the reactant complex of the gas-phase reaction Al(CH3)3 + Si(OH)3(Si(OH)3) → Al(Si(OH)3)(CH3)2 + Si(OH)3(CH3) (singlet; second reactant: a molecular model of an oxygen vacancy, which is an Si-Si bond; surface modeled: silica) was studied in ωB97M-V//ωB97X-D3(BJ) (remark: not checked against measurements), where its ΔH(298 K) relative to separated reactants equals -85.5 kJ/mol.
the product complex of the gas-phase reaction Al(CH3CH(CH3)O)(CH3)2 + Si(OOH)(OSiH3)3 → Al(OOSi(OSiH3)3)(CH3)2 + CH3CH(CH3)OH (singlet; second reactant: a molecular model of a hydroperoxide; surface modeled: silica) was studied in r2SCAN-D4//ωB97X-D3(BJ) (remark: not checked against measurements), where its ΔH(298 K) relative to separated reactants equals -132.2 kJ/mol.
Within PW6B95-D3(BJ)//ωB97X-D3(BJ), the product complex of the gas-phase reaction Hf(N(CH3)2)3Cp + Si(OH)(NH2)3 → Hf(OSi(NH2)3)(N(CH3)2)3 + CpH (singlet; second reactant: a molecular model of a silanol on nitride; surface modeled: silicon nitride) (remark: not checked against measurements) is found to have a ΔH(298 K) relative to separated reactants of -42.6 kJ/mol.
the complex of RhClF5 with AlCl2F formed when RhF6 and AlCl3 exchange ligands in the gas phase (on the quartet potential energy surface) was studied in r2SCAN-D4//ωB97X-D3(BJ) (remark: not checked against measurements), where its ΔH(298 K) relative to separated reactants equals -204.4 kJ/mol.
Within ωB97M-V//ωB97X-D3(BJ), the complex of SiF3CH3 with Al(CH3)2F formed when SiF4 and Al(CH3)3 exchange ligands in the gas phase (in the singlet electronic state) (remark: not checked against measurements) is found to have a ΔH(298 K) relative to separated reactants of -117.1 kJ/mol.
the reactant complex of the gas-phase reaction HfCpCl3 + HOSiH2OSiH2OH → Hf(OSiH2OSiH2OH)Cl3 + CpH (singlet; path: direct proton transfer from the second OH; second reactant: a molecular model of a pair of neighbouring silanols; surface modeled: silica) was studied in ωB97M-V//ωB97X-D3(BJ) (remark: not checked against measurements), where its ΔH(298 K) relative to separated reactants equals -96.1 kJ/mol.
Within PBE0-D3(BJ)//ωB97X-D3(BJ), the reactant complex of the gas-phase abstraction Al(CH3)2Cl + H → Al(CH2)(CH3)Cl + H2 (doublet) (remark: not checked against measurements) is found to have a ΔH(298 K) relative to separated reactants of -33.8 kJ/mol.
Within ωB97M-V//ωB97X-D3(BJ), the post-reactive complex in the gas-phase abstraction reaction of H atoms with MoF6 to give MoF5 and HF (S = 1/2) (remark: not checked against measurements) is found to have a ΔH(298 K) relative to separated reactants of -254.5 kJ/mol.
Within PW6B95-D3(BJ)//ωB97X-D3(BJ), the gas-phase pre-insertion complex of SiCl(CH3)3 and SiH2 leading to CH3Si(CH3)2SiH2Cl (in the singlet electronic state) (remark: not checked against measurements) is found to have a ΔH(298 K) relative to separated reactants of -51.9 kJ/mol.
Within r2SCAN-D4//ωB97X-D3(BJ), the reactant complex of the gas-phase reaction Zr(N(CH3)2)4 + cyclo[NHSiH2NHSiH2] → Zr(NHSiH2NHSiH2N(CH3)2)(N(CH3)2)3 (singlet; second reactant: a molecular model of a silazane ring of two Si; surface modeled: silicon nitride) (remark: not checked against measurements; a structure keeps a stray imaginary mode) is found to have a ΔH(298 K) relative to separated reactants of -62.0 kJ/mol.
an intermediate of the gas-phase oxidative addition Ru(PhEt) + H2 → RuH2(PhEt) (triplet, with both the old and the new bonds; PhEt: ethylbenzene) was studied in ωB97M-V//ωB97X-D3(BJ) (ωB97X-V for some structures) (remark: not checked against measurements), where its ΔH(298 K) relative to separated reactants equals -76.0 kJ/mol.
an intermediate of the gas-phase ligand exchange Ru(C2H5)Cp(CO)2 + AlH3 → RuH(C2H5)(CO)2 + AlH2Cp (singlet state, old and new bonds both present) was studied in PW6B95-D3(BJ)//ωB97X-D3(BJ) (remark: not checked against measurements), where its ΔH(298 K) relative to separated reactants equals -70.6 kJ/mol.
Within PW6B95-D3(BJ)//ωB97X-D3(BJ), the reactant complex of the gas-phase reaction HfCl4 + Si(NH2)(OSiH3)3 → Hf(NHSi(OSiH3)3)Cl3 + HCl (singlet; second reactant: a molecular model of an amino group on oxide; surface modeled: silicon oxynitride) (remark: not checked against measurements) is found to have a ΔH(298 K) relative to separated reactants of -129.5 kJ/mol.
the product complex of the gas-phase ligand exchange WOF4 + Si2H6 → WH(O)F3 + SiH3SiH2F (singlet) was studied in PBE0-D3(BJ)//ωB97X-D3(BJ) (remark: not checked against measurements), where its ΔH(298 K) relative to separated reactants equals -10.4 kJ/mol.
Within r2SCAN-D4//ωB97X-D3(BJ), the pre-reaction complex of the gas-phase reaction MoCl5 + Si(OH)(OSiH3)3 → Mo(OH)Cl4 + SiCl(OSiH3)3 (doublet; second reactant: a molecular model of a lone silanol; surface modeled: silica) (remark: not checked against measurements) is found to have a ΔH(298 K) relative to separated reactants of -67.3 kJ/mol.
Within r2SCAN-D4//ωB97X-D3(BJ), the pre-reaction complex of the gas-phase ligand exchange TaF5 + Al(C2H5)3 → Ta(C2H5)F4 + Al(C2H5)2F (in the singlet electronic state) (remark: not checked against measurements) is found to have a ΔH(298 K) relative to separated reactants of -50.0 kJ/mol.
the pre-reaction complex of the gas-phase ligand exchange InCl3 + Al(CH3)3 → In(CH3)Cl2 + Al(CH3)2Cl (in the singlet electronic state) was studied in ωB97M-V//ωB97X-D3(BJ) (remark: not checked against measurements), where its ΔH(298 K) relative to separated reactants equals -44.3 kJ/mol.
Within PW6B95-D3(BJ)//ωB97X-D3(BJ), the reactant complex of the gas-phase ligand exchange Ni(tmeda)Cl2 + AlH(CH3)2 → NiH(tmeda)Cl + Al(CH3)2Cl (triplet; tmeda: tetramethylethylenediamine) (remark: not checked against measurements) is found to have a ΔH(298 K) relative to separated reactants of -90.5 kJ/mol.
the pre-reactive complex for the protonolysis reaction NbCl5 + CH3OH → Nb(CH3O)Cl4 + HCl in the gas phase (in the singlet electronic state) was studied in ωB97M-V//ωB97X-D3(BJ) (remark: not checked against measurements), where its ΔH(298 K) relative to separated reactants equals -81.0 kJ/mol.
the pre-reaction complex of the gas-phase ligand exchange MoCl4 + Si2H6 → MoHCl3 + SiH3SiH2Cl (triplet multiplicity) was studied in ωB97M-V//ωB97X-D3(BJ) (remark: not checked against measurements), where its ΔH(298 K) relative to separated reactants equals -14.1 kJ/mol.
the reactant complex of the gas-phase abstraction Ir(MeCp)(cod) + H → Ir(cyclo[CH2CH2CHCHCH2CHCHCH])(MeCp) + H2 (doublet; cod: 1,5-cyclooctadiene) was studied in r2SCAN-D4//ωB97X-D3(BJ) (remark: not checked against measurements), where its ΔH(298 K) relative to separated reactants equals -1.2 kJ/mol.
Within r2SCAN-D4//ωB97X-D3(BJ), the reactant complex for gas-phase abstraction from RuCl2(CO)3 by SiH3 to give RuCl(CO)3 and SiH3Cl (S = 1/2) (remark: not checked against measurements) is found to have a ΔH(298 K) relative to separated reactants of -84.2 kJ/mol.
the complex of AlH(CH3)I with Al(CH3)I2 formed when AlH(CH3)2 and AlI3 exchange ligands in the gas phase (in the singlet electronic state) was studied in PW6B95-D3(BJ)//ωB97X-D3(BJ) (remark: not checked against measurements), where its ΔH(298 K) relative to separated reactants equals -152.6 kJ/mol.
Within r2SCAN-D4//ωB97X-D3(BJ), an intermediate of the gas-phase ligand exchange Cu(P(CH3)3)(acac) + AlH3 → CuH(P(CH3)3) + AlH2(acac) (singlet, with both the old and the new bonds; acac: acetylacetonate) (remark: not checked against measurements) is found to have a ΔH(298 K) relative to separated reactants of -166.2 kJ/mol.
the reactant complex of the gas-phase reaction HN(CH3)2 + Si(OH)3(Si(OH)3) → SiH(OH)3 + Si(OH)3(N(CH3)2) (singlet; second reactant: a molecular model of an oxygen vacancy, which is an Si-Si bond; surface modeled: silica) was studied in r2SCAN-D4//ωB97X-D3(BJ) (remark: not checked against measurements), where its ΔH(298 K) relative to separated reactants equals -52.1 kJ/mol.
Within PW6B95-D3(BJ)//ωB97X-D3(BJ), a ligand-exchange intermediate for TaF5(g) + AlCl3(g) → TaClF4(g) + AlCl2F(g) (singlet state, old and new bonds both present) (remark: not checked against measurements) is found to have a ΔH(298 K) relative to separated reactants of -125.6 kJ/mol.
Within r2SCAN-D4//ωB97X-D3(BJ), the product complex of the gas-phase protolysis Ru(C2H5)Cp(CO)2 + HI → Ru(C2H5)I(CO)2 + CpH (singlet) (remark: not checked against measurements) is found to have a ΔH(298 K) relative to separated reactants of 4.0 kJ/mol.
Within r2SCAN-D4//ωB97X-D3(BJ) (ωB97X-V for some structures), the encounter complex of Ni(PF3)3 and HI en route to the oxidative-addition product NiHI(PF3)3 in the gas phase (in the singlet electronic state) (remark: not checked against measurements) is found to have a ΔH(298 K) relative to separated reactants of -70.2 kJ/mol.
Within PBE0-D3(BJ)//ωB97X-D3(BJ), the reactant complex of the gas-phase reaction HN(CH3)2 + Si(NH2)(OSiH3)3 → NH3 + Si(OSiH3)3(N(CH3)2) (singlet; second reactant: a molecular model of an amino group on oxide; surface modeled: silicon oxynitride) (remark: not checked against measurements) is found to have a ΔH(298 K) relative to separated reactants of -26.1 kJ/mol.
Within PW6B95-D3(BJ)//ωB97X-D3(BJ), the product complex of the gas-phase ligand exchange Mo(CH2CHCH2)Cp(CO)2 + Si2H6 → MoHCp(CO)2 + CH2CHCH2SiH2SiH3 (in the singlet electronic state) (remark: not checked against measurements) is found to have a ΔH(298 K) relative to separated reactants of 0.5 kJ/mol.
the reactant-side complex on the gas-phase abstraction pathway from MoO2Br2 + H to MoO2Br + HBr (S = 1/2) was studied in PBE0-D3(BJ)//ωB97X-D3(BJ) (remark: not checked against measurements), where its ΔH(298 K) relative to separated reactants equals -23.4 kJ/mol.
the product complex of the gas-phase ligand exchange In(CH3)3 + AlI3 → In(CH3)2I + Al(CH3)I2 (singlet) was studied in PW6B95-D3(BJ)//ωB97X-D3(BJ) (remark: not checked against measurements), where its ΔH(298 K) relative to separated reactants equals -170.2 kJ/mol.